First-principles data

compound & space group & case & theory & remark & substitution energy [eV] \\
\hline
InGa$_2$TeSe$_2$ & P1 & Br dopant on a Se site (site 4 of 4), site fraction 1/12 & HSE06+D3(BJ) & - & 1.17 \\
Ti$_5$Ge$_3$ & P6$_3$/mcm & Cu dopant on a Ge site, site fraction 1/12 & r2SCAN-L & doubtful: it includes the strain energy of another functional's geometry & 1.81 \\
6R-tantalum diselenide & R3m & Zr dopant on a Ta site (site 1 of 2), site fraction 1/8 & LDA & - & -1.33 \\
NaH3Co2Mo2O10 & C2/m & Cu substituting for Co, 1 in 4 & r2SCAN+rVV10 & - & 0.99 \\
zero-dimensional perovskite tetracesium lead hexabromide & - & Cu dopant on a Pb site, site fraction 1/4 & PET-OMat-S (machine-learned potential) & - & 2.34 \\
YSc2In3N6 & Pmmm & S substituting for N (next to 4 In and 2 Sc), 1 in 24 & PET-OMat-S+D3(BJ) (machine-learned potential) & - & 0.08 \\
ZrPdAs & P31m & Hf dopant on a Zr site, site fraction 1/9 & HSE & - & 0.40 \\
MgPd$_2$Ag & P4/mmm & Li dopant on a Pd site, site fraction 1/16 & r²SCAN & - & 0.03 \\
Fe$_3$Ni$_{13}$ & P$\bar{6}$m2 & Co dopant on a Ni site (next to 12 Ni), site fraction 1/39 & MACE-MPA-0 (machine-learned potential) & - & -0.03 \\
MgGa$_2$Se$_2$Te$_2$ & P1 & Al dopant on a Mg site, site fraction 1/5 & r2SCAN+rVV10 & doubtful: it includes the strain energy of another functional's geometry & 2.01 \\
stannite CZGS & I$\bar{4}$2m & Pt dopant on a Ge site, site fraction 1/4 & SG4 & - & 1.85 \\
TaMoSi$_2$C$_4$ & P3m1 & W dopant on a Mo site, site fraction 1/4 & rev-vdW-DF2 & doubtful: it includes the strain energy of another functional's geometry & 0.02 \\
RuRhAl$_2$ & Fm$\bar{3}$m & Ni dopant on a Rh site, site fraction 1/8 & AM05 & doubtful: it includes the strain energy of another functional's geometry & 0.65 \\
chalcostibite CuSbS2 & Pnma & Ti substituting for Cu, 1 in 8 & LDA & doubtful: it includes the strain energy of another functional's geometry & -0.91 \\
SnSi2 & P2/m & N substituting for Si (site 2 of 4), 1 in 16 & GGA-PBEsol & - & 0.81 \\
Y3Sc2Al2N7 & C2/m & S substituting for N (next to 3 Al and 3 Y), 1 in 21 & MS-B86bl & doubtful: it includes the strain energy of another functional's geometry & 0.11 \\